LDA gives polar orthorhombic (Pca21) HfO2 with Sc on 6.25% of the cation sites and compensating vacancies on 1.56% of the O sites ((111) film at -2% biaxial strain, one quasi-random Hf30Sc2O63 cell, uniform polarization reversal with the polar and spacer layers swapping roles) (remark: not checked against measurements) a barrier height for polarization switching of 61.4 meV per formula unit, an energy of the polarization-reversed state with respect to the starting state, for a fixed dopant arrangement of 18.0 meV per formula unit and a c-axis spontaneous polarization, half the polarization change on switching of 57.5 μC/cm2.

ωB97M-V/SMD//B3LYP-D4 gives the third intermediate in the aqueous cleavage of the Si-N bond of SiF3-NHSiF3 (a cluster model of silicon nitride) by water (3 further explicit waters, in pure water, associative path; at this point: adduct) a Wiberg bond index of the Si–N bond to the leaving group of 0.37, an IAO charge on the central Si atom of 2.02 e, a leaving N atom charge (IAO) of -1.01 e and a Si-O WBO (newly formed bond) of 0.74.

transition-state theory on HSE06//r²SCAN+rVV10 with r²SCAN+rVV10's prefactor gives an isolated V adatom on the bare AlN(10-10) surface (remark: the same calculation in r2SCAN+rVV10 missed its lab check on barriers; assumes that the spin changes freely along the path; the prefactor is assumed, and may be tenfold off) a site-to-site jump frequency per path along the easiest direction at 25 °C of 1.9e+06 s⁻¹, a site-to-site jump frequency per path along the easiest direction at 100 °C of 4.8e+07 s⁻¹, a site-to-site jump frequency per path along the easiest direction at 250 °C of 1.9e+09 s⁻¹ and a site-to-site jump frequency per path along the easiest direction at 400 °C of 1.4e+10 s⁻¹.

r²SCAN + T-matrix and Boltzmann transport predicts that P in an interstitial position (P_{i}) in cubic BAs (space group F-43m, #216) (charge state +1, free-carrier scattering neglected, defect concentration 1 × 10²⁰ cm⁻³) (remark: this method missed its lab check on dopants that give free carriers) has a lattice thermal conductivity κL at 200 K of 98.5 W m-1 K-1, a lattice thermal conductivity κL at 400 K of 79.2 W m-1 K-1 and a lattice thermal conductivity κL at 600 K of 68.6 W m-1 K-1.

r²SCAN gives substitutional Zr on the W site (ZrW) in WC (space group P-6m2, #187) (chemical potentials bounded by the elemental phases or spontaneous vacancy formation, competing compounds not considered) (remark: not checked against measurements; may not be converged with the cell's size) a defect formation energy of dissolved Zr, W-rich chemical potentials, bulk Zr reference of 1.08 eV and a defect formation energy of dissolved Zr, C-rich chemical potentials, bulk Zr reference of 0.62 eV.

r²SCAN on HSE06 geometries predicts that interstitial Ag in α-Al2O3 (space group R-3c) (charge +2, spin 1/2, about Ci symmetry, nucleus: Al with 6 O at 1.82 to 1.99 Å, 3.71 Å from the atom with the most spin, mean of 2 alike) has a ²⁷Al CQ of -2.87 MHz and an atomic spin population (Voronoi partitioning) of 0.002 electrons.

one-shot HSE06 on r²SCAN+rVV10 orbitals and geometries predicts that a slab model of the tetragonal Hf0.5Zr0.5O2 (110) surface (P42/nmc, free-standing, 6 cation layers) (hkl for a 3.6 × 3.6 × 5.2 Å cell, Hf/Zr planes alternating, +2 O (peroxide) per face per 26 Å²) (remark: this method missed its lab check; it may have no barrier to the lower form; only metastable; the k-mesh can miss a band edge) has a bulk-referenced ionization potential (average of the two surfaces) of 9.18 eV.

r²SCAN gives an O atom (bonded to 1 In and 3 Zn; 2.65 Å from the defect) at an O vacancy holding one H (charge +1; as H on metal; the missing O was bonded to 1 In and 3 Zn; nearest metals Zn at 1.7 Å, Zn at 2.0 Å, Zn at 2.3 Å, In at 2.8 Å and In at 3.1 Å) in In-Zn-O in the amorphous phase (In:Zn at. ratio 1:2) (remark: such values missed their lab check; a learned potential made the glass; includes a lasting rearrangement of the glass) a ¹⁷O quadrupole coupling C_Q (eQV_zz/h) of 3.39 MHz and an electric field gradient asymmetry parameter of 0.59.

HSE gives the N–S complex (N_{i}–S_{Si}) in diamond cubic Si (space group Fd-3m, #227) (charge 0, spin 1/2, about Cs symmetry, nucleus: Si with 1 N at 1.77 Å and 3 Si at 2.24 to 2.34 Å, 4.38 Å from the atom with the most spin) (remark: the cell is far too small for this state) an atomic spin population (Voronoi partitioning) of 0.013 electrons, a s contribution to the site's PAW-sphere spin magnetisation of 0.005 electrons and a spin-up minus spin-down p occupation in the atom's PAW sphere of 0.003 electrons.

ωB97M-V with measured sublimation enthalpies predicts that the reaction 1/3 [CuI]3(g) + 1/4 SiH4(g) → Cu(s) + 1/4 SiI4(g) + 1/2 H2(g) (remark: this method missed its lab check) has a ΔHr at 298 K of -0.33 eV.

r²SCAN+rVV10//rev-vdW-DF2 gives the reaction Al(CH3)3Cl* → Al(CH3)3* + Cl* on W(110) (remark: the same calculation in rev-vdW-DF2 missed its lab check; a bond is so stretched that an adsorbate may be little more than its pieces; only an estimate, as no saddle converged; further bonds break past the saddle) a barrier height from the adsorbed reactant to the transition state of 0.23 eV.

r²SCAN+rVV10//rev-vdW-DF2 gives the reaction Ru(CH2C(CH)CH2)(CO)3* → Ru(CO)3* + CH2C(CH)CH2* on Ru(0001) precovered with 12.6 O per nm² (1.59 nm² surface supercell) (remark: the same calculation in rev-vdW-DF2 missed its lab check on clean surfaces' barriers; the barrier may be too high, as the path starts above the reactants' lowest state) a barrier height from the adsorbed reactant to the transition state of 1.22 eV and an ETS − E(separately adsorbed products) of 2.21 eV.

r²SCAN+rVV10 gives the Re_6 cluster on the bare CoSi2(111) surface, Si-Co-Si trilayer termination (most favorable lying-down configuration) (remark: the flat form isn't level) a closest Re···Re contact within the cluster of 2.49 Å, a distance to the nearest surface Si atom of 2.38 Å, a net Bader charge of the cluster of -1.14 e, a sum of the Hirshfeld spin moments of the cluster atoms of 0.0 μ_B and an adhesion energy of the cluster to the support, without cluster relaxation energy (positive = attractive) of 21.79 eV.

ωB97M-V//ωB97X-D3(BJ) predicts that the product complex of the gas-phase abstraction Nb(CH3)3Cl2 + NH2 → Nb(CH2)(CH3)2Cl2 + NH3 (doublet) (remark: not checked against measurements) has an enthalpy at 298 K with respect to the infinitely separated reactants of -85.0 kJ mol⁻¹.

RPBE on rescaled r²SCAN geometries predicts that O trapped at a vacancy of Si in NiSi (space group Pnma) (O next to 1 Si and 3 Ni, including the vacancy's formation, O taken from H2O with release of H2, removed Si referred to the pure element) (remark: not checked against measurements) has a solution energy E_sol excluding zero-point energy of 3.35 eV and an energy of solution corrected for zero-point vibrations using r2SCAN frequencies of 3.14 eV.

RPBE//r²SCAN+rVV10 gives the reaction SiHCl3(g) → SiCl3* + H* (dissociative adsorption; SiCl3 goes to the Sn atom and H to the Ge atom) at neighbouring atoms of two dimers in one row (bare Ge and bare Sn) on bare Ge(001)-2×1 surface (surface cell area 2.56 nm²) (remark: r2SCAN+rVV10 missed its lab check on barriers) an activation energy with respect to the adsorbed reactant of 0.70 eV, an ETS − E(separated reactants) of 0.97 eV, a reverse barrier of 1.19 eV and a ΔE‡_overall, largest rise from any state to a subsequent one of 0.97 eV.

r²SCAN+rVV10//rev-vdW-DF2 gives HfCp2Cl adsorbed on Hf/N-terminated HfN(100) (remark: the same calculation in rev-vdW-DF2 missed its lab check) a formation energy referenced to solid Hf and gas-phase CH4, HCl and H2 of 7.06 eV.

HSE06 on r²SCAN+rVV10 geometries predicts that a PtSSe-GaS heterobilayer in AbbA BcA stacking with PtSSe uppermost, its S atoms at the interface, Pt in the middle and Se outermost (stacking order: bottom → top, anions: uppercase, in-plane lattices: strained to match) (remark: not checked against measurements) has a valence band edge vs. the vacuum level above the top surface (at 0.23 of the way along Γ→K) of -5.736 eV, a VBM weight on layer 1 from the bottom of 47 %, a VBM weight on layer 2 from the bottom of 53 %, a CBM energy vs. the upper vacuum level (at 0.46 of Γ→M) of -3.850 eV, a fraction of the CBM state localized on layer 1 from the bottom of 3 % and a fraction of the CBM state localized on layer 2 from the bottom of 97 %.

r²SCAN gives V_Ga near the SiO2/GaN(1-100) interface (6.2 Å into the GaN from interface 2, site bonded to 4 N) (remark: one site in one model; a metastable level in HSE06; the defect moves or rebonds away from this site; a broken-symmetry spin state; the same calculation in HSE06 missed its lab check) an Et − Ev (+2/+1), GaN of 0.10 eV.

HSE06 ΔSCF on r²SCAN+rVV10 geometries predicts that a Cl atom (in ClHInO; bonded to In; accepting an H bond from O) of the adsorbed product of the step O-InCl2* + H2O → O-InCl(OH)* + HCl (earlier: InCl3 monomer binds at O-H and loses Cl as HCl) on a-InGaZnO4 functionalized with OH at 6.9 groups/nm² (at a coverage of 0.86/nm²) (remark: its lab check passed, but had no case like this; one small patch, and a learned potential made the glass; the surface is metastable, as it has a lower form; the product may have lower forms) has a Cl 2p3/2 core-level binding energy (CLBE, from the surface's pre-adsorption vacuum level, aligned to one measured peak) of 203.57 eV.

HSE06 on r²SCAN geometries predicts that an O atom (bonded to 1 Ga and 3 Zn; 3.79 Å from the defect) at an O vacancy holding one H (charge +1; as H on metal; the missing O was bonded to 1 Ga and 3 Zn; nearest metals Ga at 1.8 Å, Zn at 2.1 Å, Zn at 2.6 Å, Zn at 2.8 Å and Ga at 3.2 Å) in Ga-Zn-O in the amorphous phase (Ga:Zn at. ratio 1:5) (remark: such values missed their lab check; a learned potential made the glass) has a ¹⁷O quadrupole coupling C_Q (eQV_zz/h) of -3.18 MHz.

DD-RSH-CAM gives substitutional Co on the Y site (CoY) in trigonal YOF (remark: this method missed its lab check on levels) a ZPL (e⁻ capture at q = 0) of 5.02 eV, a Franck-Condon shift dFC for capture of an electron by a center of charge 0 of 1.82 eV, a mean energy of the phonons coupled to electron capture by a center of charge 0 of 68 meV, a lower bound on the Huang–Rhys factor S for electron capture in charge state 0 of 26.7, a classical barrier height Eb for radiationless electron capture at defect charge 0 of 1.40 eV and a free-to-bound emission peak (radiative electron capture, initial q = 0) of 3.20 eV.

r²SCAN gives a Zn atom (bonded to 4 O; 2.59 Å from the defect) at interstitial H (charge +1; as a hydroxyl; nearest metals Zn at 2.4 Å, Ga at 2.4 Å, Zn at 2.6 Å, In at 2.7 Å and Ga at 3.3 Å) in a-InGaZnO (In:Ga:Zn = 1:1:4) (remark: such values missed their lab check; a learned potential made the glass; includes a lasting rearrangement of the glass) a ⁶⁷Zn C_Q of 36.6 MHz and an electric field gradient asymmetry parameter of 0.17.

RPBE//rev-vdW-DF2 predicts that the reaction Sc(Me-amd)Cp2* + H* → ScCp2* + HMe-amd* on Al/Sc-terminated Al3Sc(111) precovered with 6.9 H per nm² (2.03 nm² cell, HMe-amd: N,N'-dimethylacetamidine, Me-amd: N,N'-dimethylacetamidinate) (remark: the layer rearranges into a higher form than its reference, and a lower one may exist; the search may have missed a lower arrangement of the layer; only an estimate, as no saddle converged) has an ETS − EIS, with the reactants adsorbed separately as the initial state of 2.43 eV.

r²SCAN ΔSCF on r²SCAN+rVV10 geometries predicts that a surface Zn atom (bonded to 3 F and O, and to Cl of the adsorbate; 1.4 Å below the adsorbate-free surface's top heavy atom) beside reacted AlCl3 (split into AlCl2 (on F and O) and Cl (on Zn)) on fluorinated wurtzite ZnO(10-10) with 11.9 F per nm² (at a coverage of 0.75/nm²) (remark: its lab check passed, but had no case like this; the surface is metastable, as it has a lower form; other products may be lower) has an EB(Zn 2p3/2) − EB(substrate Zn 2p3/2) of 0.74 eV, a Zn 2p3/2 CLS in the initial-state approximation, relative to the substrate peak of 0.09 eV and a relaxation contribution to the Zn 2p3/2 chemical shift with respect to the substrate peak of 0.65 eV.

harmonic transition-state theory on rev-vdW-DF2 predicts that the reaction Ti(NH2)Cp2* → Ti(NH2)(Cp)* + (Cp)* on N/Ti-terminated TiN(100) (remark: this method missed its lab check on barriers) has a log10(kf/s⁻¹) at 200 °C of 11.3, a log10(kf/s⁻¹) at 300 °C of 11.7, a log10(kf/s⁻¹) at 400 °C of 11.9 and a log10 of the reverse rate coefficient in s⁻¹ per surface site at 300 °C, for unit coverages of the reacting species of 10.3.

HSE predicts that the vacancy–F complex (VO–FO) in hexagonal La2O3 (space group P-3m1, #164) (charge -1, spin 1, on the O site with 6 La at a mean 2.73 Å and the O site with 4 La at a mean 2.39 Å, about Cs symmetry, nucleus: La with 6 O at 2.41 to 3.04 Å, with the most spin) has an atomic spin population (Voronoi partitioning) of 0.470 electrons, a s contribution to the site's PAW-sphere spin magnetisation of 0.007 electrons, a spin-up minus spin-down p occupation in the atom's PAW sphere of 0.019 electrons, an integrated d spin density inside the atomic PAW sphere of 0.162 electrons and a f-orbital spin population in the atom's PAW sphere of 0.021 electrons.

harmonic transition-state theory on r²SCAN+rVV10//rev-vdW-DF2 predicts that the reaction Ir(MeCp)(cod)* + O* → Ir(cyclo[C(CH2)CHCHCHCH])(cod)* + OH* on Ir(111) (cod: 1,5-cyclooctadiene) (remark: the same calculation in rev-vdW-DF2 missed its lab check on barriers; an adsorbate's ring lies on the surface, and has nearly left its metal) has a log10 of the reverse rate coefficient in s⁻¹ per surface site at 300 °C, for unit coverages of the reacting species of -19.9.

transition-state theory on r²SCAN+rVV10 predicts that the etch step *Ga + *NH2 + HI(g) → *Ga-I + NH3(g) (HI turning NH2 into NH3) on NH2/NH3-terminated GaN(0001) (3:1 ratio, one ligand on every top Ga) (surface unit cell of 1.05 nm²) (remark: not checked against measurements; a higher saddle may lie on the way; the polar slab has an unscreened field; the saddle covers only a later part of the step; the saddle may be that of another motion) has a base-10 logarithm of the forward rate per unoccupied site in s⁻¹, from the gas at 1 Torr, 25 °C of -1.2, a base-10 logarithm of the forward rate per unoccupied site in s⁻¹, from the gas at 1 Torr, 250 °C of -0.3, a base-10 logarithm of the forward rate per unoccupied site in s⁻¹, from the gas at 1 Torr, 600 °C of 0.2, a log10 of the rate constant in reciprocal seconds for surmounting the barrier from the start of the path, at 25 °C of -7.1, a log10 of the rate constant in reciprocal seconds for surmounting the barrier from the start of the path, at 250 °C of 1.1 and a log10 of the rate constant in reciprocal seconds for surmounting the barrier from the start of the path, at 600 °C of 5.4.

r²SCAN predicts that a Ga atom (with a share of the trapped electrons; neighbours O at 1.88, 1.91, 2.04 and 2.12 Å; nearest metal In at 2.75 Å; 2.75 Å from the defect) at interstitial H (charge -1; as a hydroxyl; nearest metals Zn at 2.4 Å, Zn at 2.4 Å, Zn at 2.4 Å, Ga at 2.6 Å and In at 2.7 Å) in a-InGaZnO (In:Ga:Zn = 5:1:6) (remark: not checked against measurements; a learned potential made the glass; it may ionize in a larger cell; metals trap two of the electrons, and in HSE06 such forms are almost never as stable as charge +1; includes a lasting rearrangement of the glass; without the cell's charged background, about 0.2 eV higher per unit of positive charge; with the core hole its sign may differ) has an initial-state Ga 1s core-level shift (CLS) from the mean Ga binding energy in the defect-free film of -0.30 eV and an initial-state ΔBE(Ga 1s) vs. the same atom without the defect of 0.03 eV.

scalar-relativistic MP2 predicts that an isolated pair of neutral Os and Hg atoms (lowest electronic state found, relative to the separate atoms) (remark: not checked against measurements; lacks spin-orbit coupling, which matters here; less sure, as one determinant describes the pair poorly) has a potential energy of interaction with the atoms 2 Å apart of 4.554 eV, a potential energy of interaction with the atoms 2.4 Å apart of 0.393 eV and a potential energy of interaction with the atoms 2.6 Å apart of 0.031 eV.

transition-state theory on rev-vdW-DF2//r²SCAN+rVV10 predicts that the etch step NF3(g) → F (on 1 Ga) + NF2 (on 1 As) (NF3 breaking its N-F bond) on bare (110)-oriented GaAs substrate (1.35 nm² supercell) (remark: not checked against measurements) has a log10 of the forward rate per vacant site (s⁻¹) from the gas at a reactant partial pressure of 1 Torr and 25 °C of 2.8, a log10 of the forward rate per vacant site (s⁻¹) from the gas at a reactant partial pressure of 1 Torr and 250 °C of 2.6, a log10 of the forward rate per vacant site (s⁻¹) from the gas at a reactant partial pressure of 1 Torr and 600 °C of 2.7 and a decadic logarithm of the barrier-crossing rate constant in s⁻¹ from the adsorbed state at 25 °C of 11.6.